Simulation summary

DFT (r2SCAN) predicts that CoMn₃Mo₂N₆ (cobalt manganese molybdenum nitride) (R3m) has an incompressibility of 247 GPa.

a learned potential, on a structure that the potential relaxed and DFT didn't predicts that ScNbSi (P-62m) has a mean atomic volume of the structure optimised with a machine-learned potential and not with DFT of 17.97 A^3/atom, a MLIP formation energy (MLIP-relaxed structure, no DFT relaxation) of -0.561 eV atom⁻¹ and a MLIP energy above competing phases (MLIP-relaxed structure, no DFT relaxation) of 113 meV per atom.

r2SCAN+rVV10 predicts that Ca3MgTe4 (I4/mmm) has an incompressibility of 43 GPa.

DFT (r2SCAN) gives the (120) surface of ZrSn₃O₈ (zirconium tin oxide) (Pmmm) a specific surface energy of 1.42 J m-2.

r2SCAN+U predicts that Ca₇Mn₈AsTe₈O₄₈ (P1) has an E_f of -1.96 eV atom⁻¹.

a learned potential, on a structure that the potential relaxed and DFT didn't gives LiTa₂O₅ (lithium tantalum oxide) (Cmcm) a mean atomic volume of the structure optimised with a machine-learned potential and not with DFT of 12.35 A^3/atom, a MLIP formation energy (MLIP-relaxed structure, no DFT relaxation) of -2.834 eV atom⁻¹ and a MLIP energy above competing phases (MLIP-relaxed structure, no DFT relaxation) of 116 meV per atom.

DFT (r2SCAN) predicts that Tl₈Ge₅O₁₄ (R3̄c) has an E_f of -1.41 eV atom⁻¹.

DFT (r2SCAN) gives a neutral O vacancy in Ta3NbO4(AsO4)4 (P4) a ΔM_tot per vacancy of 0.00 Bohr magnetons.